First-principles data

[r²SCAN] Sr2Au3 (Immm): E_f = -0.77 eV per atom
[r²SCAN] Sc5IrAg4 (P4/mmm): E_f = -0.43 eV per atom
[r²SCAN] Y2Fe12Co5 (R-3m): E_f = -0.05 eV per atom
[r²SCAN] NaCaBiF6 (P3): E_f = -3.26 eV per atom
[r²SCAN] CaYAg6 (Pm-3): E_f = -0.18 eV per atom
[r²SCAN] Y2O2Se (yttrium oxyselenide) (I4/mmm): E_f = -3.38 eV per atom
[r2SCAN+rVV10] Na3Ce3US8 (R-3m): E_f = -2.00 eV per atom
[r2SCAN+rVV10] FrYSe2 (R-3m): E_f = -2.00 eV per atom
[r²SCAN] PtIrO4 (I41md): E_f = -0.76 eV per atom
[r²SCAN] Pt6Cu3Al (P21/m): E_f = -0.37 eV per atom
[r2SCAN+rVV10] Hf2GaTe (Cmcm): E_f = -0.75 eV per atom
[r2SCAN+U] Mg2WMoO6 (P21/c): E_f = -2.41 eV per atom
[r²SCAN] La2Ni15Ag2 (R-3m): E_f = -0.06 eV per atom
[r²SCAN] Mg5Au3 (I4/mcm): E_f = -0.50 eV per atom
[r²SCAN] CrCo2Ir (Cmcm): E_f = -0.05 eV per atom
[r²SCAN] AgRhSnS3 (Cmcm): E_f = -0.42 eV per atom
[r²SCAN] Pd8Te2Se (C2/m): E_f = -0.23 eV per atom
[r2SCAN+U] Ba2InMoO6 (I4/mmm): E_f = -2.58 eV per atom
[r²SCAN] TaCo3B2 (P6/mmm): E_f = -0.33 eV per atom
[r²SCAN] Sc4NiPd2Zn (R-3m): E_f = -0.66 eV per atom
[r²SCAN] Sr2GaTaO6 (Fm-3m): E_f = -3.05 eV per atom
[r2SCAN+rVV10] AuSO4 (gold(II) sulfate) (Pbca): E_f = -0.94 eV per atom
[r2SCAN+rVV10] Cs3Cu2Cl7 (Ccce): E_f = -1.63 eV per atom
[r2SCAN+rVV10] K4FeSe4 (P42/nmc): E_f = -1.06 eV per atom
[r²SCAN] Nb8Zn (I4/mmm): E_f = 0.00 eV per atom
[r²SCAN] LiAgO (I4/mmm): E_f = -1.12 eV per atom
[r2SCAN+rVV10] C10H10O12Zn2 (P21/c): E_f = -0.90 eV per atom
[r²SCAN] Ni9Sn2Te (P4/mmm): E_f = -0.06 eV per atom
[r2SCAN+rVV10] Sr2AuAs (Amm2): E_f = -1.07 eV per atom
[r²SCAN] Y2Au (Cmc21): E_f = -0.64 eV per atom
[r2SCAN+rVV10] Ba8AgN2 (C2/m): E_f = -0.34 eV per atom
[r2SCAN+rVV10] Y8PtGe3Te4 (R-3m): E_f = -1.40 eV per atom